Computed values

[HSE06 on r2SCAN geometries] amorphous InGaZnO4, O atom (bonded to 2 In and 1 Ga; 3.38 Å from the defect) at an O vacancy holding one H (charge -1; as H on metal; the missing O was bonded to 1 In, 1 Ga and 1 Zn; nearest metals In at 1.6 Å, Ga at 1.7 Å, Zn at 2.5 Å, Zn at 2.7 Å and Ga at 3.7 Å) (remark: such values missed their lab check; a learned potential made the glass; metals trap two of the electrons, and in HSE06 such forms are almost never as stable as charge +1): quadrupole coupling C_Q of ¹⁷O = 5.97 MHz
[r²SCAN] amorphous mixed oxide of indium, gallium and zinc in the atomic proportions 4:1:1, O atom (bonded to 2 In and 1 Ga; to 3 In and 1 Ga without the defect; 3.33 Å from the defect) at interstitial H (charge +1; as a hydroxyl; nearest metals Zn at 2.2 Å, Zn at 2.3 Å, In at 2.7 Å, In at 2.7 Å and In at 2.8 Å) (remark: such values missed their lab check; a learned potential made the glass; includes a lasting rearrangement of the glass): quadrupole coupling C_Q of ¹⁷O = -3.60 MHz, field-gradient asymmetry η = 0.45
[HSE06 on r2SCAN geometries] amorphous InGaO_x (In/Ga = 3/1), O atom (bonded to 2 In and 1 Ga; 3.08 Å from the defect) at an O vacancy holding two H (charge +2; as one H on metal and a hydroxyl; the missing O was bonded to 1 In and 2 Ga; nearest metals In at 1.8 Å, Ga at 1.8 Å, Ga at 2.7 Å, Ga at 2.9 Å and Ga at 3.5 Å) (remark: such values missed their lab check; a learned potential made the glass): quadrupole coupling C_Q of ¹⁷O = -2.97 MHz
[LAK on r2SCAN geometries] amorphous mixed oxide of indium, gallium and zinc in the atomic proportions 1:2:1, O atom (bonded to 1 Ga and 2 Zn; 3.42 Å from the defect) at an O vacancy holding two H (charge +2; as one H on metal and a hydroxyl; the missing O was bonded to 1 Ga and 3 Zn; nearest metals Zn at 1.8 Å, Zn at 1.9 Å, Zn at 2.1 Å, Ga at 2.4 Å and In at 3.4 Å) (remark: such values missed their lab check; a learned potential made the glass; the sign means little, as η is near 1): quadrupole coupling C_Q of ¹⁷O = 2.85 MHz